First-principles data

[SevenNet-0 (machine-learned potential)] SrCu3Si (space group P4/nmm): bulk modulus = 74 GPa
[MACE-MPA-0 (machine-learned potential)] Mg4Co2Zn3Cd3 (space group R-3m), SL with (m, n) = (1, 1): bulk modulus = 71 GPa
[MACE-MPA-0 (machine-learned potential)] Ru2Ge (space group Pnma): bulk modulus = 278 GPa
[DFT (PBEsol)] ruthenium dioxide (RuO2) (space group P42/mnm): bulk modulus = 285 GPa; vs measured: bulk modulus = 270 GPa (rutile, K' assumed 4)
[PET-OMat-S (machine-learned potential)] Ce2AgAuGe2 (space group P3m1), 1 + 1 superlattice: bulk modulus = 68 GPa
[DFT (PBEsol)] anatase-type zirconia (space group I41/amd): bulk modulus = 184 GPa; vs measured: ZrO2 (ZrO2 type, 7-coordinated, P21/c): bulk modulus = 210 GPa
[MACE-MPA-0 (machine-learned potential)] Ti2Ta2Ru2Co3Ni3 (space group R3m), SL with (m, n) = (1, 1): bulk modulus = 214 GPa
[MACE-MPA-0 (machine-learned potential)] Hg2Cd2S2TeSe (space group R3m), SL with (m, n) = (1, 1): bulk modulus = 40 GPa